## CaC2-type YC$_{2}$, (001) slab, 12.3 Å film
DFT-LDA results
E$_{vac}$ − E$_{F}$: 4.64 eV

## Nb4GeC2Sb (P-6m2), (11-20) surface, 6.5 Å film
r2SCAN meta-GGA results
E$_{vac}$ − E$_{F}$: 4.06 eV

## SrLaNiO$_{4}$ (I4mm), (100) slab, 9.5 Å film
DFT (PBEsol) results
remark: doubtful
E$_{vac}$ − E$_{F}$: 3.75 eV

## AuBi (P6$_{3}$/mmc), (10$\bar{1}$0) slab, 4.0 Å film
r2SCAN meta-GGA results
remark: doubtful
E$_{vac}$ − E$_{F}$: 3.64 eV

## MoRu$_{6}$, thin (001)-oriented layer, about 12 Å thick ({210} on the underlying cubic axes), with Co for the outermost Ru
r2SCAN meta-GGA results
remark: doubtful
E$_{vac}$ − E$_{F}$: 4.26 eV

## RhPd$_{2}$In$_{6}$ (P$\bar{3}$m1), (11$\bar{2}$0) slab, 8.9 Å film
r2SCAN meta-GGA results
E$_{vac}$ − E$_{F}$: 4.27 eV

## Rh2MoO6 (P42/mnm), (001) surface, 9.0 Å film
DFT-LDA results
E$_{vac}$ − E$_{F}$: 4.56 eV

## RbO$_{2}$F$_{2}$ (C2/m), (100) slab, 6.7 Å film
r2SCAN meta-GGA results
E$_{vac}$ − E$_{F}$: 6.24 eV

## Zr$_{2}$MoGe$_{2}$ (P4/mbm), (100) slab, 10.2 Å film
HSE06 hybrid DFT results
E$_{vac}$ − E$_{F}$: 3.96 eV

## NiAs-type AlP (P63/mmc), (10-10) surface, 15.5 Å film
r²SCAN+rVV10 results
E$_{vac}$ − E$_{F}$: 6.00 eV

## HfZrNb$_{2}$Si$_{2}$ (I4mm), (100) slab, 5.7 Å film
vdW-DF3-opt1 results
E$_{vac}$ − E$_{F}$: 4.15 eV

## BaAsF (Cmcm), (110) slab, 8.5 Å film
optB88-vdW results
E$_{vac}$ − E$_{F}$: 2.28 eV